Formula & Symmetry & System & Method & Computed smallest direct gap [eV] \\
\hline
sodium thorium phosphide Na2ThP2 & P-3m1 & +4.5% uniaxial strain along [0001], other dimensions held & HSE & 2.220 \\